{"formula": "breakdown of Ru(CH3)(CO)2 already adsorbed on ruthenium (0001) into Ru(CH3)(CO)* and CO*", "xc": "optB88-vdW//rev-vdW-DF2", "remark": "this method puts whole depositions too far uphill", "energy of reaction with all species adsorbed separately [eV]": -0.32}
{"formula": "MoF2* → MoF* + F* on Mo(110) with 3.6 × 10¹⁴ F atoms/cm² present beforehand", "case": "periodic surface cell of 1.12 square nanometres", "xc": "RPBE//rev-vdW-DF2", "remark": "this method puts whole depositions too far uphill", "energy of reaction with all species adsorbed separately [eV]": 0.04}
{"formula": "CH3C(O)N(ads) → CH3CO(ads) + N(ads) on the Ni(111) surface", "xc": "optB88-vdW//rev-vdW-DF2", "remark": "not checked against measurements", "energy of reaction with all species adsorbed separately [eV]": 0.38}
{"formula": "decomposition of the ZnF adsorbate to Zn and F adatoms on rhodium (111)", "xc": "optB88-vdW//rev-vdW-DF2", "remark": "this method puts whole depositions too far uphill", "energy of reaction with all species adsorbed separately [eV]": 0.57}
{"formula": "reaction cyclo[CCHCHCHCHCH]* → CHCHCHCHCHC* on Al-terminated γ-TiAl(110)", "xc": "rev-vdW-DF2", "remark": "not checked against measurements", "energy of reaction with all species adsorbed separately [eV]": -0.39}
{"formula": "model SiOCH: methylated a-SiO2, 2.8 Si-CH3 nm⁻², 1.4 OH nm⁻²", "case": "reaction O-H* + Ru(C6H6)(chd) → O-Ru(C6H6)(chd·H)* (Ru(C6H6)(chd) = (benzene)(1,3-cyclohexadiene)ruthenium) at a full inhibitor layer of bis(dimethylamino)dimethylsilane (bound by SiMe2(NMe2)2 + H* → SiC4H12N* + C2H7N; 0.7 per nm²), 1.45 nm² periodic slab model", "xc": "r2SCAN+rVV10", "remark": "not checked against measurements; one patch of a glass that a learned potential made; the slab may have a lower form", "ΔE_rxn (separated reactants → adsorbed products) [eV]": -0.18}
{"formula": "SiI2CH3(ads) → CH3(ads) + SiI2(ads) on PtSi(011) with Si termination, axes b < a < c", "xc": "r2SCAN+rVV10//rev-vdW-DF2", "remark": "not checked against measurements", "energy of reaction with all species adsorbed separately [eV]": -0.30}
{"formula": "amorphous HfO2 with 6.7 OH per nm²", "case": "reaction MoO2Cl2 → MoO2Cl* + Cl* at a full inhibitor layer of trimethoxy(propyl)silane (bound by Si(nPr)(OMe)3 + H* → SiC5H13O2* + CH4O; 2.5 per nm²), 1.19 nm² cell", "xc": "HSE06-D3(BJ)//r2SCAN+rVV10", "remark": "not checked against measurements; in the adsorbed product the ligand only bridges to the surface; one patch of a glass that a learned potential made", "ΔE_rxn (separated reactants → adsorbed products) [eV]": -1.39}
{"formula": "cleavage of iodine from surface-bound SiI3, with SiI2 and I both staying adsorbed, on CoSi2(111) terminated by silicon", "xc": "rev-vdW-DF2", "remark": "not checked against measurements", "energy of reaction with all species adsorbed separately [eV]": -0.42}
{"formula": "the reaction SiH3OH* → SiH2OH* + H* on Ru/Si-terminated CsCl-type RuSi(110)", "xc": "RPBE//rev-vdW-DF2", "remark": "not checked against measurements", "energy of reaction with all species adsorbed separately [eV]": 0.04}
{"formula": "the reaction SiI3CH2CHCH2* → SiI2CH2CHCH2* + I* on Si-terminated MnP-type RhSi(011) (axes b < a < c)", "xc": "RPBE//rev-vdW-DF2", "remark": "not checked against measurements", "energy of reaction with all species adsorbed separately [eV]": -1.04}
{"formula": "H scission step BHOC(CF3)(CHC(CF3)(O))* → BOC(CF3)(CHC(CF3)(O))* + H* on the (111) facet of Ir", "xc": "rev-vdW-DF2", "remark": "not checked against measurements", "energy of reaction with all species adsorbed separately [eV]": -0.61}
{"formula": "Si(100)-(2×1) with H-Si-Si-H surface dimers (one H per dimer atom)", "case": "reaction Si-H* + MoO2Cl2 → Si-MoO2Cl* + HCl (with one of its O inserted into a bond of the surface), 1.18 nm² periodic slab model", "xc": "HSE06-D3(BJ)//r2SCAN+rVV10", "remark": "not checked against measurements; a structure isn't fully relaxed; other bonds change too", "reaction energy including product desorption, relative to the separated reactants [eV]": 0.13, "energy cost of desorbing the volatile by-product [eV]": 0.54}
{"formula": "transfer of one hydrogen atom from adsorbed PH3 to the Mo/N-terminated β-Mo2N(001) surface to leave adsorbed PH2", "xc": "rev-vdW-DF2", "remark": "not checked against measurements", "energy of reaction with all species adsorbed separately [eV]": -0.91}
{"formula": "bare tungsten(110)", "case": "reaction SiMe2(C2H4CF3)(NMe2) → SiMe2(C2H4CF3)* + NMe2* (SiMe2(C2H4CF3)(NMe2) = (dimethylamino)dimethyl(3,3,3-trifluoropropyl)silane), 1.13 nm² periodic slab model", "xc": "rev-vdW-DF2//r2SCAN+rVV10", "remark": "not checked against measurements", "reaction energy to the adsorbed products relative to the separated reactants (annealed surface) [eV]": -2.14}
{"formula": "reaction Ti(N(CH3)2)2* + H* → Ti(N(CH3)2)* + HN(CH3)2* on Si-terminated C49-TiSi2(021) (axes a < c < b)", "xc": "optB88-vdW//rev-vdW-DF2", "remark": "this method puts whole depositions too far uphill", "energy of reaction with all species adsorbed separately [eV]": 0.24}
{"formula": "bare Cu(111)", "case": "reaction Mo(MeCp)(CO)2(NO) → O* + C8H7MoNO2* (Mo(MeCp)(CO)2(NO) = dicarbonyl(methylcyclopentadienyl)(nitrosyl)molybdenum), 0.88 nm² cell", "xc": "RPBE//r2SCAN+rVV10", "remark": "not checked against measurements", "reaction energy to the adsorbed products relative to the separated reactants (annealed surface) [eV]": 0.72}